According to r2SCAN+rVV10, the reaction N-H* + MoO2Cl2 → N-MoO2Cl* + HCl at a full inhibitor layer of benzotriazole (bound by benzotriazole + NH2* → C6H4N3* + NH3; 3.4 per nm²), less one molecule per cell, on amorphous Si3N4 surface with 4.3 NH2 nm⁻² and 4.3 NH nm⁻² (simulation cell cross-section 1.16 nm²) (remark: one patch of a glass that a learned potential made; the slab has a lower form) has an interatomic distance between the reacting molybdenum and nitrogen atoms at the transition state of 1.92 Å, an interatomic distance between the reacting nitrogen and hydrogen atoms at the transition state of 1.80 Å, an interatomic distance between the reacting molybdenum and chlorine atoms at the transition state of 3.89 Å and an interatomic distance between the reacting hydrogen and chlorine atoms at the transition state of 1.32 Å.

At the r2SCAN+rVV10 level, the reaction [C5H5N]* + MoO2Cl2 → [C5H5N]·MoO2Cl2 at a full inhibitor layer of pyridine (bound by pyridine → pyridine*; 0.9 per nm²) on a-Al2O3 (7.2 OH/nm²) (simulation cell cross-section 1.11 nm²) (remark: one patch of a glass that a learned potential made; the slab has a lower form) shows an interatomic distance between the reacting molybdenum and nitrogen atoms at the transition state of 2.80 Å and an interatomic distance between the reacting nitrogen and aluminum atoms at the transition state of 2.60 Å.

At the r2SCAN+rVV10 level, the reaction Mo(NtBu)2(NMe2)2 → Mo(NtBu)2(NMe2)* + NMe2* (Mo(NtBu)2(NMe2)2 = bis(tert-butylimido)bis(dimethylamido)molybdenum) at a full inhibitor layer of ethanol (bound by EtOH → C2H5O* + ½ H2; 6.7 per nm²), less one molecule per cell, on bare W(110) (1.48 nm² cell) (remark: its electronic state is in doubt; the reference layer relaxed to a lower form) shows an interatomic distance between the reacting molybdenum and nitrogen atoms at the transition state of 2.83 Å and an interatomic distance between the reacting nitrogen and tungsten atoms at the transition state of 2.28 Å.